First-principles data

Q: What does HISS give for Cl on O's site in amorphous InGaZnO4 (cooled at 3 K/ps) (at an O site originally bonded to Ga at 1.85 Å, Zn at 1.96 Å, In at 2.16 Å, In at 2.38 Å) (remark: a learned potential made the glass; not checked against measurements; one site in one model)?
A: The reaction energy Er for occupying the vacant O site from ½Cl₂ (charge state going from 0 to +1, electron chemical potential at the CBM, negative if downhill) is -0.59 eV and the reaction energy Er for occupying the vacant O site from ½Cl₂ (charge state going from +2 to +1, electron chemical potential at the CBM, negative if downhill) is -2.85 eV.

Task: estimate the RPBE result for a Co-vacancy complex (V_Rh–Co_Rh) in face-centered cubic rhodium (lowest-energy structure on the migration pathway).
Answer: local moment of the impurity atom 1.9 μB and defect-induced magnetic moment change ΔM 2.7 μB

Task: estimate the r²SCAN-D4//ωB97X-D3(BJ) result for the gas-phase electron-impact dissociative ionization e + PtBr₄ → PtBr₃⁺ + Br + 2e (remark: not checked against measurements; a ground state's spin is unsure).
Answer: thermodynamic threshold energy at 0 K 11.44 eV

Task: estimate the HSE06 result for a Si antisite on the Hf site (Si_Hf) in hafnium silicate (HfSiO₄) (I4₁/amd, No. 141) (charge +1, spin 1/2, about C1 symmetry, nucleus: O with 1 Si at 1.63 Å and 2 Hf at 2.13 to 2.24 Å, 2.65 Å from the atom with the most spin) (remark: a lower, rearranged state exists).
Answer: atomic p spin population ρp (PAW sphere) 0.033 electrons